Calculated properties

formula & space group & system & functional & remark & result \\
\hline
α-cristobalite SiO$_{2}$(101) at a hydroxyl coverage of 4.9 nm⁻² (one OH per silanol Si) & - & reaction Y-O-H* + SiCl4 → Y-O-SiCl3* + HCl (next cycle's ligand exchange; following O-H* + YCp3 → O-Y(C5H5)2* + CpH and then O-Y(C5H5)2* + H2O → O-Y(C5H5)(OH)* + CpH and then O-Y(C5H5)(OH)* + H2O → O-Y(OH)2* + CpH; the grafted Y is bonded to three O and one OH of the surface), 1.63 nm² cell & transition-state theory on HSE06-D3(BJ)//r²SCAN+rVV10 & r2SCAN+rVV10 missed its lab check on barriers; a barrierless path may exist; a higher saddle may lie on the way; a surface group had already gained or lost an atom, unlike in the equation; the starting fragment isn't quite the equation's & log10 of the first-order rate constant in s⁻¹ for barrier crossing from the adsorbed state at 400 °C 8.5 \\
two-step rhodium thermal ALD on a Rh(211) substrate with a Rh(hfacac)(CO)$_{2}$–N$_{2}$H$_{4}$ pulse sequence & - & doses: 10 Pa for 2 s then 100 Pa for 10 s, with 5 s purges, hfac: hexafluoroacetylacetonate & a mean-field microkinetic model on rev-vdW-DF2 (worse than guessing on published processes) & this model missed its lab check; every site acts as a step edge in the model; the precursor already loosens a ligand as it lands; the model has no sink for the precursor's carbon, so any that stays limits growth; self-limited growth & net areal density of Rh atoms added per cycle at 400 °C 2.5 atoms/nm² \\
organosilicate glass (SiCOH) with CH3/Si = 1 (Si$_{22}$C$_{22}$O$_{33}$H$_{66}$ model) & - & one NO molecule & r²SCAN+rVV10 & not checked against measurements; the glass is a bond-switching model; the search can miss sites where the gas takes an electron or reacts; in some cells the gas only turns or shifts at the saddle, or the barrier is only a lower bound for its path, or a lower path may be missing, or what the saddle joins is unconfirmed, or the top is approximate, as no saddle converged, or one of the path's saddles is unconfirmed, so the barrier may be too low & median E$_{a}$ for permeation (highest transition state on the easiest route through the glass vs. the free gas, n = 5 cells) 0.08 eV; gas permeation activation barrier with zero-point vibrational energy (free gas to the highest point on the easiest path through the amorphous matrix, median for 5 cells) 0.11 eV; migration barrier from the lowest-energy site to the highest saddle point on the most favorable path through the glass, median across 5 simulation cells 0.36 eV; diffusion barrier height ΔE‡ + ΔZPE (highest point of the easiest path through the glass minus the lowest site, median of 5 cells) 0.37 eV \\
MgO & Fm-3m & Cr on Mg's site, net spin 2 μB at charge +2 and 3 μB at charge +1 & HISS & such values missed their lab check & E$_{em}$^vert (e⁻ capture, initial q = +2) 5.72 eV; E$_{abs}$ for hole photoemission to the valence band from q = +2 (vertical) 2.09 eV \\
clean Cu(110) & - & Cl atom (in ClMoO2; bonded to Mo, and to Cu of the surface) of the adsorbed product of the step MoO2Cl2 → MoO2Cl* + Cl*, coverage 0.93 per nm² & PBEsol ΔSCF on r²SCAN+rVV10 geometries & its lab check passed, but had no case like this; not fully relaxed in its magnetic state; the product may have lower forms & Cl 2p3/2 BE (vs. E$_{F}$, one-point calibration to experiment) 199.03 eV \\
WC-type TaN with Cl substituted on N sites at the (11-21) twin boundary & - & most stable site, one solute atom per 0.66 nm² & r²SCAN & - & shortest Cl-Ta distance from the solute 2.39 Å; shortest Cl-N distance from the solute 2.69 Å; Bader charge on the Cl solute atom -0.94 e; atomic volume of the Cl solute (Voronoi) 13.2 Å³ \\
(-111)-oriented monoclinic ZrO$_{2}$ after surface hydroxylation (4.5 × 10¹⁴ OH/cm² in bridging sites) & - & surface Zr atom (bonded to 6 O, and to N of the adsorbate; 1.2 Å below the adsorbate-free surface's top heavy atom) beside the adsorbed product of the step O-Zr(C5H5)(NMe2)2* + O3 → O-Zr(C5H5)(NMe2)(NMeCH2-OOOH)* (earlier: ZrCp(NMe2)3 binds at O-H and loses NMe2 as HNMe2), coverage 0.75 per nm² & PBEsol ΔSCF on r²SCAN+rVV10 geometries & its lab check passed, but had no case like this; its calibration, in a metal, may not carry over; the product may have lower forms; less sure for a transition metal in a compound & Zr 3d5/2 BE (vs. E$_{vac}$ of the adsorbate-free surface, one-point calibration to experiment) 185.96 eV \\
α-Al$_{2}$O$_{3}$(0001) (hydroxylated, bridging OH: 15.3 nm⁻²) & - & band of the wag of CH2 bonded to C and Zn (mixed with the rock of CH3 bonded to C; one mode per cell) at the reacting site after the step O-SiMe3* + ZnEt2 → O-ZnEt* + SiMe3Et (earlier: SiMe3(NMe2) binds at O-H and loses NMe2 as HNMe2), 1.4 nm² cell & GGA-PBEsol & such values missed their lab check in r2SCAN+rVV10; another conformer than in r2SCAN+rVV10; the product may have lower forms & vibrational frequency in the harmonic approximation 1151 1/cm \\